* wurtzite gallium(III) nitride, O interstitial, charge -1, spin 1/2, about Cs symmetry, nucleus: Ga with 5 N at 1.97 to 2.27 Å, 2.27 Å from the atom with the most spin: PBEsol on HSE06 geometries (remark: this charge is never the stable one; the isotropic part lacks core polarization) A_iso(⁶⁹Ga) -53.5 MHz, b(⁶⁹Ga) (axial hf term, A∥ = a + 2b) 6.51 MHz
* IGZO [No. 10], F–Li complex (F(O)–Li(Zn)), Ga and Zn ordered in rows, charge +1, spin 1/2, on the O site with 3 In and 1 Zn at a mean 2.12 Å, about Cs symmetry, nucleus: Ga with 5 O at 1.85 to 2.09 Å, 1.97 Å from the atom with the most spin, mean of 2 alike: PBEsol on HSE06 geometries (remark: the isotropic part lacks core polarization) A_iso(⁶⁹Ga) -49.2 MHz, b(⁶⁹Ga) (axial hf term, A∥ = a + 2b) -0.70 MHz
* β-gallium(III) oxide, O–O complex (O(i)–O(i)), charge -1, spin 1/2, about Ci symmetry, nucleus: Ga with 6 O at 1.94 to 2.11 Å, 4.26 Å from the atom with the most spin, mean of 2 alike: r2SCAN on HSE06 geometries (remark: this charge is never the stable one; the isotropic part lacks core polarization; in a test radical the isotropic part was over 25% off the all-electron value) A_iso(⁶⁹Ga) 6.53 MHz, b(⁶⁹Ga) (axial hf term, A∥ = a + 2b) 1.68 MHz